Calculated properties

| Formula | Symmetry | System | Method | Remark | Result |
|---|---|---|---|---|---|
| triclinic rubrene (C42H28) | - | - | r2SCAN+rVV10 | - | E_form 0.0 eV atom⁻¹ |
| Ag2Cu3In5 | P3m1 | - | PET-OMat-S (machine-learned potential) | - | E_form 0.1 eV atom⁻¹ |
| LaAuO2 | P2/c | - | optPBE-vdW | - | E_form -2.4 eV atom⁻¹ |
| TiNbSn2As2 | P4mm | +3% (001) biaxial strain | r2SCAN | - | a 3.949 Å; lattice parameter c 8.010 Å; density 7.021 g/cc; avg. NN distance rNN 2.708 Å; shortest bond length from Nb to its first coordination sphere 2.700 Å; longest Nb bond length in the first coordination shell 2.991 Å |
| SeOH2 | Pca21 | at 1.5 GPa | RS-DDH | - | calculated bandgap 3.7 eV |
| Ir3Si2 | P-3m1 | +1% biaxial strain in the (0001) plane | r2SCAN+rVV10 | - | calculated bandgap 0.0 eV |
| Ta2W3C2N3 | Amm2 | (010) biaxial strain, ε∥ = -4.5%, ε⊥ = 0 | r2SCAN | - | average DOS within approximately ±0.2 eV of the Fermi level 0.166 states/eV per atom; strain energy per atom 150.1 meV/atom; mean in-plane stress σ∥ (positive = tensile) -55.49 GPa |
| UAgSi | P63/mmc | - | SCAN+rVV10 | - | net magnetization 1.0 μ_B/atom |
| SnVPt2Se8 | P2/m | - | PBEsol | - | net magnetization 0.1 μ_B/atom |
| Hf6NO | P-3 | - | r2SCAN | - | volume per atom 17 Å³/atom |
| BaCoCu2 | R-3m | - | PBEsol | without LO-TO splitting | highest optical phonon frequency at Γ 249 cm^-1 |
| ordered Sn0.2Si0.8C | P3m1 | - | PBEsol | - | frequency of the lowest Γ-point optical mode (negative values denote imaginary frequencies) 98.43 cm^-1 |
| Nb2Ir2In | P4/mbm | - | BEEF-vdW | - | volume per atom 18 Å³/atom |
| InAl3BSb5 | R3m | - | r2SCAN | - | average DOS within approximately ±0.2 eV of the Fermi level 0.034 states/eV per atom |
| CuCoSe2 | P-4m2 | on the lattice of MnCoSe2 | HSE06 | - | net magnetization 0.6 μ_B/atom |
| Rb2CuVCl6 | P-3m1 | - | HSE06 | - | net magnetization 0.2 μ_B/atom |